* Zn2TeS in P-4m2, No. 115: r2SCAN + SOC undoped conductivity over relaxation time (a, 600 K) 1.9e-05 ×10¹⁸ per Ω m s, undoped conductivity over relaxation time (a, 900 K) 0.0020 ×10¹⁸ per Ω m s, undoped conductivity over relaxation time (c, 600 K) 1.8e-05 ×10¹⁸ per Ω m s, undoped conductivity over relaxation time (c, 900 K) 0.0018 ×10¹⁸ per Ω m s